{"formula": "reaction NiCp(NO)* → Ni(Cp)* + NO* on Ni/Si-terminated NiSi(111) precovered with 1.9 (Cp) per nm²", "case": "1.54 nm² surface supercell", "xc": "optB88-vdW//rev-vdW-DF2", "remark": "the same calculation in rev-vdW-DF2 missed its lab check on clean surfaces' barriers; the clean surface's cell may differ in width", "transition-state energy relative to that on the clean surface, both referenced to the gas phase [eV]": 0.20}
{"formula": "wurtzite GaN", "sg": "P63mc", "case": "Ir on Ga's site, charge +1, spin 1/2, about Cs symmetry, nucleus: Ir with 4 N at 1.97 to 2.00 Å, part of the defect and with the most spin", "xc": "HSE06", "site spin magnetisation (Voronoi-cell integration) [electrons]": 0.572, "site-projected net spin of s character (PAW sphere) [electrons]": 0.021, "integrated p spin density inside the atomic PAW sphere [electrons]": 0.018, "d-orbital spin population in the atom's PAW sphere [electrons]": 0.483}
{"formula": "As on In's site near the interface of HfO2 on In-terminated InAs(001)", "case": "3.5 Å into the InAs from interface 2, the lower cation-terminated (001) face of InAs against HfO2, at a site bonded to 4 As, Fermi level at the VBM of InAs, against grey As and tetragonal In", "xc": "HSE06", "remark": "one site in one model; a hybrid's energy for a metal is a doubtful reference; not checked against measurements", "E_f (q = +2) [eV]": 1.03, "E_f (q = +1) [eV]": 1.62, "E_f (q = 0) [eV]": 2.07}
{"formula": "ferroelectric orthorhombic HfO2", "case": "carbon at the oxygen position paired with scandium at the hafnium position, charge 0, spin 1/2, on the O site with 3 Hf at a mean 2.10 Å, about C1 symmetry, nucleus: O with 3 Hf at 2.04 to 2.12 Å, 2.65 Å from the atom with the most spin", "xc": "HSE06", "remark": "this charge is never the stable one; the electron may be partly the host's own", "a_iso(¹⁷O) [MHz]": -10.6, "axial component of the ¹⁷O hyperfine tensor, (A∥ − A_iso)/2 [MHz]": -4.10, "eQV_zz/h at the ¹⁷O nucleus [MHz]": 1.79, "ηQ": 0.37, "site spin magnetisation (Voronoi-cell integration) [electrons]": 0.029, "site-projected net spin of s character (PAW sphere) [electrons]": 0.001}
{"formula": "CH2CH2OH adsorbed on Mo(110) precovered with 2.3 acac per nm²", "case": "1.75 nm² cell, acac: acetylacetonate", "xc": "r2SCAN+rVV10//rev-vdW-DF2", "remark": "the same calculation in rev-vdW-DF2 missed its lab check on clean surfaces; the layer has a lower arrangement that the search missed; the clean surface was searched harder than the layer; the clean surface's cell may differ in width", "change in adsorption energy relative to the clean surface (positive = weaker binding) [eV]": 0.35}
{"formula": "amorphous Ga-Zn oxide (Ga:Zn = 1:1)", "case": "36 Zn atoms, defect-free, quenched sample 5", "xc": "r²SCAN", "remark": "not checked against measurements; a learned potential made the glass", "initial-state ΔBE(Zn 1s), avg. of the 3 atoms bonded to 3 O vs. avg. of all Zn [eV]": 0.64, "initial-state ΔBE(Zn 1s), avg. of the 26 atoms bonded to 4 O vs. avg. of all Zn [eV]": -0.06, "initial-state ΔBE(Zn 1s), avg. of the 6 atoms bonded to 5 O vs. avg. of all Zn [eV]": -0.03}
{"formula": "the reaction CH3CH2OH* → CH3CH2O* + H* on Ru(0001) precovered with 1.3 hfac per nm²", "case": "1.59 nm² cell, hfac: hexafluoroacetylacetonate", "xc": "r2SCAN+rVV10//rev-vdW-DF2", "remark": "the same calculation in rev-vdW-DF2 missed its lab check on clean surfaces' barriers; the barrier may be too high, as the path starts above the reactants' lowest state; any barrier to entering the layer is left out", "ETS relative to the gas-phase reactant [eV]": -0.26}
{"formula": "OH-covered a-Ta2O5 with 4.7 OH sites per nm²", "case": "reaction O-TiCl3* + H2O → O-TiCl2(OH)* + HCl (co-reactant's ligand exchange; following O-H* + TiCl4 → O-TiCl3* + HCl; the grafted Ti is bonded to two O and one OH of the surface), 1.27 nm² surface cell", "xc": "transition-state theory on RPBE//r2SCAN+rVV10", "remark": "r2SCAN+rVV10 missed its lab check on barriers; a higher saddle may lie on the way; one patch of a glass that a learned potential made; the barrier may be largely the molecule's release from another site", "log10 k for the surface reaction of the adsorbed reactant (k in s⁻¹, 300 °C)": 6.3, "log10 k for the surface reaction of the adsorbed reactant (k in s⁻¹, 400 °C)": 7.2}
{"formula": "decomposition of surface-bound O2 to 2 surface-bound oxygen atoms on the Rh(100) facet", "xc": "optB88-vdW//rev-vdW-DF2", "remark": "the same calculation in rev-vdW-DF2 missed its lab check; it probably has a faster way to split; the saddle is mainly another motion than the bond's breaking", "energy barrier for the surface reaction from the adsorbed initial state [eV]": 0.04, "ETS relative to the gas-phase reactant [eV]": -1.92}
{"formula": "Si", "case": "platinum at a substitutional site paired with carbon at an interstitial site, N↑ − N↓ equivalent to 0 μB at q = 0 and 1 μB at q = -1, higher-lying local minimum at q = -1", "xc": "r²SCAN", "remark": "the same atoms are lower as another defect; the spin is unsure; such values missed their lab check", "lattice relaxation energy in charge state 0, starting from the relaxed structure of charge state -1 [eV]": 0.05, "Huang-Rhys parameter for charge state 0, from the relaxed geometry of charge state -1": 2.2, "ħω_eff, charge state q = 0, along the 0/-1 configuration coordinate [meV]": 21, "lattice relaxation energy in charge state -1, starting from the relaxed structure of charge state 0 [eV]": 0.05, "Huang-Rhys parameter for charge state -1, from the relaxed geometry of charge state 0": 2.2, "ħω_eff, charge state q = -1, along the 0/-1 configuration coordinate [meV]": 22}
{"formula": "4H-CSi", "sg": "P6_3mc", "case": "rhodium at the carbon position, 4H polytype, Rh displaced from the quasi-cubic C site, q = -1", "xc": "PBEsol", "remark": "from a small supercell, whose images affect the defect strongly", "interatomic distance from Rh to each of its 3 nearest Si among the neighbours of Rh and of its original site [angstrom]": 2.22, "Rh–Si bond-stretching force constant k (3 closest Si among the neighbours of Rh and of its original site) [eV/Å²]": 12.4, "distance r(Rh–Si) to the 4th nearest Si (counting atoms neighbouring Rh or its site before relaxation) [angstrom]": 2.24, "longitudinal spring constant between rhodium and its 4th nearest silicon atom among the neighbors of its relaxed and initial positions [eV/Å²]": 12.6}
{"formula": "SiH3(NMe2) adsorbed on bare β-Si3N4(10-10)", "case": "coverage 0.76 per nm², reacted: split into SiC2H8N (on N) and H (on Si), 1 Si-H bond opened", "xc": "HSE06-D3//r2SCAN+rVV10", "remark": "not checked against measurements; other products may be lower", "E_ads for reactive adsorption from the gas phase (negative if exothermic) [eV]": -4.50}
{"formula": "InP (F-43m) with Sb on 3.12% of the P sites (6.1×10²⁰ cm⁻³)", "case": "periodic array of neutral dopants, at the undoped r2SCAN+rVV10 lattice, no spin-orbit coupling", "xc": "LAK on r2SCAN geometries", "remark": "not checked against measurements", "computed energy gap of the pure host crystal [eV]": 1.599, "computed minimum filled-to-empty band gap E_gap of the doped material across the Brillouin-zone sampling points [eV]": 1.546}
{"formula": "the aqueous reaction HF + Ge(OH)3(NHGeF3) → GeF4 + Ge(OH)3(NH2)", "case": "undissociated molecules at 1 mol/L in pure water, no explicit solvent", "xc": "ωB97M-V/SMD//B3LYP-D4", "remark": "checked against only a few measurements; the continuum hydrates HF too weakly", "reaction free energy at 25 °C [kJ/mol]": -1.8, "electronic energy of reaction [kJ/mol]": 5.2}
{"formula": "Ga–As bond cleavage in Ga(OH)2(H2O)-AsH2 (a cluster model of GaAs) by HF in aqueous solution", "case": "explicit solvation by 2 further H2O, 1 mol dm⁻³ etchant, mechanism in which the metal first coordinates the new ligand", "xc": "r2SCAN-D4/SMD//B3LYP-D4", "remark": "this method missed its lab check; includes the metal's uptake of water; the metal may hold too few waters", "free energy of the pre-reaction complex with respect to the isolated reactants at 25 °C [kJ/mol]": -18.1, "Gibbs energy of the first transition state relative to the separated reactants (Ga-F forms, Ga-O breaks and 2 H transfers, 25 °C) [kJ/mol]": 17.2, "Gibbs free energy at 25 °C of intermediate Int1 (after the metal binds a new ligand other than water, before bond cleavage) referenced to the infinitely separated reactants [kJ/mol]": -32.7, "ΔG(separated reactants → TS2) at 25 °C with 3 H transfers in TS2 [kJ/mol]": 32.8, "Gibbs energy of the 2nd intermediate with respect to the infinitely separated reactants at 25 °C (bond retained, new group other than water coordinated to the metal) [kJ/mol]": -4.6, "ΔG(separated reactants → product complex) at 25 °C [kJ/mol]": -13.5}
{"formula": "α-AlF3 (11-20) surface", "case": "reaction Al* + 3 F* + 2 PMe3(g) → Al vacancy + AlF3(PMe3)2(g) at a top Al atom (originally bonded to 5 F), surface unit cell of 1.39 nm²", "xc": "r2SCAN+rVV10", "remark": "not checked against measurements", "net reaction energy per atom removed [eV]": 1.95}
{"formula": "Al2O3 on In0.5Ga0.5As(001) with cation termination", "case": "Ga atom (bonded to 2 O at 1.83 to 1.92 Å and 2 As at 2.46 to 2.53 Å; bonded to the added O; 0.6 Å into the In0.5Ga0.5As from the interface) at a Ga dangling bond (backed by two As and one O) with added OH (charge 0; 0.2 Å into the amorphous Al2O3 from the interface) in a stack", "xc": "HSE06 ΔSCF", "remark": "atoms' shifts narrowly missed their lab check; one small model of the interface; the alloy is an ordered stand-in", "Ga 2p chemical shift relative to the same atom in the absence of the defect [eV]": 0.07}
{"formula": "BaO3Ti", "sg": "P4mm", "case": "cleavage fracture on (101) planes, tetragonal perovskite structure, cleaved between planes 0.05 Å apart, O-terminated on both sides", "xc": "r²SCAN", "remark": "in r2SCAN the structure is unstable, or nearly so, even before it's strained; may depend on the slab's thickness; on a k-mesh that may miss the band edges", "computed bandgap after rigid cleavage with the two halves far apart [eV]": 0.00}
{"formula": "AbbA BaaB AbbA BaaB-stacked 4-layer GaSe", "case": "atomic planes listed from the bottom, A/B/C for anions and a/b/c for cations", "xc": "HSE06 on r2SCAN+rVV10 geometries", "remark": "not checked against measurements", "computed energy gap [eV]": 2.1}
{"formula": "aqueous cleavage of the Si-O bond of Si(OH)3-OC(O)CH3 (a cluster model of deposited SiO2) by water (helped by H3PO4)", "case": "associative attack at 1 molar etchant, with 3 more water molecules included explicitly", "xc": "PBE0-D3(BJ)/SMD//B3LYP-D4", "remark": "this method missed its lab check", "free energy of the pre-reaction complex with respect to the isolated reactants at 25 °C [kJ/mol]": 5.0, "relative Gibbs energy of intermediate 1 (adduct, 25 °C, separated reactants = 0) [kJ/mol]": 34.2, "ΔG of the second intermediate vs. separated reactants (adduct, 25 °C) [kJ/mol]": 27.0, "ΔG(separated reactants → Si-O cleavage TS3) at 25 °C [kJ/mol]": 39.6, "ΔG(separated reactants → product complex) at 25 °C [kJ/mol]": -13.9}
{"formula": "CdTe", "case": "palladium at the cadmium position, net spin moment: 3 μB for charge +1, 2 μB for charge 0", "xc": "r²SCAN", "mass-weighted atomic displacement between the relaxed +1 and 0 charge states [amu^½ Å]": 4.86, "maximum atomic displacement between charge states +1 and 0 [angstrom]": 0.16}
{"formula": "vapor-phase conversion of IrCl(CO)3 and SiH(CH3)3 into IrH(CO)3 and SiCl(CH3)3 by exchange of ligands", "xc": "transition-state theory with Eckart tunneling on ωB97M-V//ωB97X-D3(BJ)", "remark": "not checked against measurements", "log10 of the high-pressure-limit rate constant (cm³ molecule⁻¹ s⁻¹) at 100 °C": -19.8, "log10 of the high-pressure-limit rate constant (cm³ molecule⁻¹ s⁻¹) at 200 °C": -19.0, "log10 of the high-pressure-limit rate constant (cm³ molecule⁻¹ s⁻¹) at 300 °C": -18.4, "log10 of the high-pressure-limit rate constant (cm³ molecule⁻¹ s⁻¹) at 400 °C": -18.0}
{"formula": "ligand exchange [Co(H2O)6]²⁺ + C4H5NO4²⁻ ⇄ [Co(C4H5NO4)(H2O)3]⁰ + 3 H2O in aqueous medium", "case": "ligand, in any protonation state: L-aspartate", "xc": "ωB97M-V/C-PCM//B3LYP-D4 with no outer waters", "remark": "the same calculation in ωB97M-V/SMD missed its lab check", "log₁₀ K_bind (25 °C)": 27.5}
{"formula": "protolytic ligand exchange Hf(N(CH3)2)4 + N2H4 → Hf(N(CH3)2)3(NH2NH) + HN(CH3)2 in the gas phase", "xc": "ωB97X-D3(BJ)", "molar activation entropy from infinitely separated reactants along the singlet reaction path at 1 bar and 298 K [J/(mol K)]": -202.2, "ZPE correction to the singlet barrier height measured from the isolated reactants [kJ/mol]": -0.2}
{"formula": "amorphous-phase In2O3", "case": "reaction In-O + NH3 → In-NH2 + H-O of one molecule with one In-O bond, for one 2.16 Å bond chosen as representative, with 6 O around the In under attack and 4 In around the leaving O, at 100°, 110° and 127° to the bond", "xc": "PBE0-D3(BJ) on r2SCAN+rVV10 geometries", "remark": "the same calculation in r2SCAN+rVV10 missed its lab check on reaction energies; a learned potential made the glass; other bonds change too; the search is unsure in glasses with a metal", "product-state energy with the free molecule plus empty glass as the zero of energy (negative = more stable) [eV]": 1.52}
{"formula": "non-crystalline In–Ga–Zn oxide with [In]:[Ga]:[Zn] = 2:1:3", "case": "O atom (bonded to 2 In and 2 Zn; 3.80 Å from the defect) at an O vacancy (charge +2; the missing O was bonded to 3 In and 1 Zn; nearest metals In at 2.1 Å, In at 2.4 Å, In at 2.7 Å, Zn at 2.8 Å and Zn at 3.4 Å)", "xc": "LAK on r2SCAN geometries", "remark": "such values missed their lab check; a learned potential made the glass; includes a lasting rearrangement of the glass", "¹⁷O C_Q [MHz]": -2.54}
{"formula": "beta-Ga2O3", "sg": "C2/m", "case": "Al on Ga's site next to Sn on Ga's site, charge +1, on the Ga site with 6 O at 1.94 to 2.07 Å, atom: Al with 6 O at 1.86 to 2.05 Å, part of the defect", "xc": "r2SCAN ΔSCF", "remark": "such values missed their lab check, which had only other elements", "Al 2p core-level binding energy shift relative to substitutional Al on the Ga site in charge state 0 [eV]": 0.47, "initial-state component of the Al 2p XPS chemical shift, referenced to aluminum substituting for gallium in the 0 charge state [eV]": 0.47, "core-hole screening contribution to the Al 2p binding-energy shift with respect to substitutional Al_Ga with charge 0 [eV]": 0.00}
{"formula": "gas-phase reaction Ta(NH2)2F3 + NH3 → Ta(NH2)3F2 + HF", "xc": "PW6B95-D3(BJ)//ωB97X-D3(BJ)", "remark": "the same calculation in ωB97M-V missed its lab check on transition metals' reaction enthalpies", "ΔH_rxn at 298 K [kJ/mol]": 91.6}
{"formula": "low-density amorphous structure of InGaZnO4 at 5.53 grams per cubic centimetre", "case": "O atom (neighbours In at 2.04 Å (which has 4 O), In at 2.13 Å (5 O), In at 2.16 Å (6 O)), melt-quench model no. 7, without defects, 1 eV smearing, energy calibration from the experimental ZnO peak position", "xc": "LAK with a full core hole on r2SCAN geometries", "remark": "such values missed their lab check; a learned potential made the glass", "rising-edge energy at 0.25 Mb in the O K-edge absorption spectrum [eV]": 530.48, "O K-edge absorption centroid position in the 528–548 eV window [eV]": 538.31, "energy position of peak 1 of 6 in the O K-edge X-ray absorption near-edge structure [eV]": 531.9, "position of the 2nd of 6 oxygen K-edge absorption peaks [eV]": 534.1, "energy position of peak 3 of 6 in the O K-edge absorption spectrum [eV]": 536.1, "photon energy of the 4th of 6 absorption maxima at the oxygen K edge [eV]": 539.2}
{"formula": "W", "sg": "Pm-3n", "case": "lithium at an interstitial site", "xc": "optB86b-vdW on r2SCAN geometries", "remark": "not checked against measurements", "dissolution energy of Li, referenced to bulk Li [eV]": 5.20}
{"formula": "sapphire (Al2O3)", "case": "silicon at the aluminum position paired with zirconium at the aluminum position, charge +1, spin 1/2, about C1 symmetry, nucleus: O with 4 Al at 1.89 to 1.99 Å, 3.05 Å from the atom with the most spin", "xc": "DD-PBE0 on HSE06 geometries", "remark": "this charge is never the stable one", "a_iso(¹⁷O) [MHz]": -9.45, "axial component of the ¹⁷O hyperfine tensor, (A∥ − A_iso)/2 [MHz]": -1.18, "eQV_zz/h at the ¹⁷O nucleus [MHz]": 2.48, "site spin magnetisation (Voronoi-cell integration) [electrons]": 0.012}
{"formula": "O dangling bond (backed by three Hf) with F in place of the O near the interface of amorphous HfO2 on monolayer MoS2", "case": "1.5 Å from interface 2 on the amorphous HfO2 side", "xc": "HSE06+D3(BJ)", "remark": "one site in one model; not checked against measurements", "passivation reaction energy (negative if exothermic) exchanging atoms with F2 molecules and O2 molecules (Fermi level at mid-gap of monolayer MoS2) [eV]": -2.90}